Task: estimate the r2SCAN meta-GGA result for CrFe4Rh (No. 216).
Answer: magnetisation 1.17 T and spin polarisation at Fermi level -42 %

Task: estimate the r2SCAN+rVV10 result for Tl2AgGeBr5 (Cmc21).
Answer: volume 30.4 Å³ per atom

Task: estimate the r2SCAN meta-GGA result for Mg2Ag8Sb (No. 12).
Answer: nearest neighbours (Ag–Ag) 2.83 Å, nearest neighbours (Mg–Ag) 2.83 Å and nearest neighbours (Ag–Sb) 2.96 Å

Task: estimate the r2SCAN meta-GGA result for Y2Ni2Ir (C2/c).
Answer: volume 17.9 Å³ per atom

Q: What does r2SCAN meta-GGA give for Y2Pd4CuGa3 (No. 115)?
A: The elastic constant (C11) is 134 GPa, the elastic constant (C12) is 116 GPa, the elastic constant (C13) is 106 GPa, the elastic constant (C33) is 163 GPa, the elastic constant (C44) is 31.4 GPa and the elastic constant (C66) is 46.7 GPa.

Task: estimate the r2SCAN meta-GGA result for Na3Mn2PuS6 (C2/m).
Answer: band centre from the Fermi level (filled shells, S 3p) -2.83 eV

Task: estimate the HSE06 hybrid DFT result for Be2GeSiP4 (No. 82).
Answer: theoretical least direct gap 1.93 eV and theoretical band gap with spin-orbit coupling 1.54 eV

Q: What does HSE06 hybrid DFT give for C10H10N4O2S2 (No. 2)?
A: The theoretical band gap is 3.96 eV.